First-principles data

compound; space group; case; theory; result
HgIn; R-3m; -; r²SCAN; "highest mode slope 7.8 cm-1/GPa; highest mode Gruneisen parameter 2.10; least Gruneisen parameter of modes from 50 cm-1 1.2; bulk modulus 33 GPa"
Sr2Sn3O8; C2/m; at T = 600 K; r²SCAN; "lattice thermal conductivity within one 100 nm grain (a) 2.5 W/(m K); lattice thermal conductivity within one 100 nm grain (b) 3.5 W/(m K); lattice thermal conductivity within one 100 nm grain (c) 3.8 W/(m K)"